Task: estimate the RPBE result for V_O near the HfO₂/Si(001) interface (6.5 Å into the amorphous HfO2 from interface 1, the upper (001) face of Si against HfO2, total charge 0, reaction: the O vacancy + H2 → 2 H on its cations) (remark: one path at one site in one model; the H2 is bound to the site; a doubtful saddle; no saddle lies above both ends; not checked against measurements).
Answer: energy of the transition state relative to the neutral site alone and H2 in the gas 1.05 eV

Task: estimate the HSE06 result for a normal Ge-O bond close to the Ge(001)/HfO₂ interface (0.0 Å into the Ge from interface 1, the upper (001) face of Ge against HfO2, total charge 0, reaction: Ge-O + H2 → Ge-H + H-O) (remark: one path at one site in one model; the bonds that change differ from those named; an end point may not be fully relaxed; not checked against measurements).
Answer: energy of the transition state relative to the neutral site alone and H2 in the gas 1.90 eV

Task: estimate the r2SCAN result for oxygen vacancy near the Al₂O₃/Al₀.₂₅Ga₀.₇₅N(0001) interface (1.1 Å into the amorphous Al2O3 from interface 1, the Ga face, (0001), of Al0.25Ga0.75N against Al2O3, total charge 0, reaction: the O vacancy + H2 → 2 H on its cations) (remark: one path at one site in one model; a doubtful saddle; no saddle lies above both ends; not checked against measurements).
Answer: energy of the transition state relative to the neutral site alone and H2 in the gas 1.07 eV

Task: estimate the HISS result for regular Zn–O bond near the interface between amorphous In₃GaZn₂O₈ and amorphous Al₂O₃ on top of it (0.6 Å into the amorphous In3GaZn2O8 from interface 2, total charge 0, reaction: Zn-O + H2 → Zn-H + H-O) (remark: one path at one site in one model; may include a change elsewhere in the stack; the top is that of the reactants' approach, before the bond breaks; not checked against measurements).
Answer: energy of the transition state relative to the neutral site alone and H2 in the gas 1.82 eV